{"compound": "the Pt vacancy on Al/Pt-terminated fluorite PtAl2(110)", "system": "ideal cut", "method": "PBEsol", "remark": "the same calculation in r2SCAN missed its lab check on pure metals' adatoms; a lower path may exist; may not be converged with the cell's size; this ideal face wouldn't be stable in equilibrium", "migration barrier (along [-110]) [eV]": 1.50, "activation energy of diffusion, formation plus migration (along [-110], stoichiometric crystal at 300 °C) [eV]": 2.30}
{"compound": "diffusion of the Cu self-interstitial along the metastable form of the Σ5 (310)[001] symmetric tilt grain boundary in θ-CuAl2", "method": "RPBE", "remark": "not checked against measurements; metastable, as the host can rebuild around the defect; a path might leave an antisite behind", "migration barrier (along [1-30]) [eV]": 0.86, "migration barrier in the easiest direction minus the bulk's [eV]": -0.48, "migration barrier in the easiest direction minus the bulk's, plus the segregation energy [eV]": -1.51}
{"compound": "orthorhombic Si2N2O", "space_group": "Cmc21, no. 36", "system": "P diffusing interstitially, path: the lowest for long-range travel along one line, charge -1", "method": "HSE06", "remark": "not checked against measurements", "migration barrier [eV]": 1.41, "migration volume (positive if pressure raises the barrier) [Å³]": -5.5, "slope of the migration barrier with tensile biaxial strain in the (001) plane [meV/%]": 125, "slope of the migration barrier with tensile strain under uniaxial stress along [100] [meV/%]": 36}
{"compound": "orthorhombic Ni5Al3", "space_group": "Cmmm, no. 65", "system": "Al_Ni–V_Ni defect complex, with the a axis shorter than b", "method": "RPBE", "remark": "the same calculation in r2SCAN missed its lab check on diffusion in compounds", "migration barrier (along c) [eV]": 1.69, "activation energy of diffusion, formation plus migration (along c, stoichiometric crystal at 300 °C) [eV]": 2.99, "migration barrier counted from the lowest metastable state on its path (along c) [eV]": 1.64}